Q: What does HSE06 give for V_Ga close to the coherent Al0.5Ga0.5N/GaN(0001) heterointerface, Al0.5Ga0.5N strained to GaN (d = 6.2 Å from interface 1 into GaN, (0001) Ga-face of GaN abutting Al0.5Ga0.5N, NN: 4 N) (remark: one site in one model; this method missed its lab check)?
A: The transition level above valence band of Al0.5Ga0.5N (-1/-2) is 2.29 eV, the transition level below conduction band of Al0.5Ga0.5N (-1/-2) is 1.86 eV, the transition level above valence band of GaN (-2/-3) is 2.23 eV, the transition level below conduction band of GaN (-2/-3) is 0.98 eV, the transition level above valence band of Al0.5Ga0.5N (-2/-3) is 2.70 eV and the transition level below conduction band of Al0.5Ga0.5N (-2/-3) is 1.45 eV.